Calculated properties

crystal & case & method & remark & most stable defect charge state with the Fermi energy at the amorphous ZrO₂ valence-band edge [e] & thermodynamically stable charge state for EF at the a-ZrO₂ CBM [e] \\
\hline
F-decorated O vacancy near the interface of amorphous ZrO₂ on amorphous Al₂O₃ & 0.9 Å into the amorphous Al2O3 from interface 1 & HSE06 & one site in one model; shallow levels aren't counted & 1 & 0.00 \\